First-principles data

1. TaGe2/6H-SiC(000-1): r2SCAN with HSE06 band edges (remark: this method failed its lab check) electron barrier 1.68 eV, hole barrier 1.23 eV
2. Fm-3m TaC(100)/R-3m Cs2O(0001) stack: r2SCAN+rVV10 (remark: this method failed a lab check: work of separation) work of separation 0.46 J/m²
3. film of Ga(010) on Al2O3(0001) (corundum type): r2SCAN+rVV10 with HSE06 band edges electron barrier 4.73 eV
4. P-3m1 La2O3(0001)/Im-3m Mo(111) stack: r2SCAN+rVV10 (remark: this method missed its lab check) static permittivity of the film's bulk crystal along the normal 24.9, electronic permittivity of the film's bulk crystal along the normal 4.42
5. P63/mmc MoTe2(0001)/Pa-3 MgSe2(110) heterointerface: r2SCAN+rVV10 with HSE06 band edges valence offset (film less substrate) 0.66 eV, conduction offset (film less substrate) -0.79 eV
6. Fd-3m La2Zr2O7(110) covered by Fd-3m NdMg2(110): r2SCAN+rVV10 with HSE06 band edges (remark: this method failed a lab check: a barrier's change between two metals on one substrate; 4f levels left out) electron barrier 1.17 eV, hole barrier 4.37 eV
7. C2/m ZnV2O6(001)/Pna21 ZnSiN2(100) heterointerface: r2SCAN+rVV10 with HSE06 band edges valence offset (film less substrate) -1.02 eV, conduction offset (film less substrate) -2.32 eV
8. KTaO3/NaTa0.25Nb0.75O3 on KTaO3(001): a dielectric-dependent hybrid + spin-orbit coupling (remark: this method failed a lab check: barrier for electrons) electron barrier from the first layer into the second -0.341 eV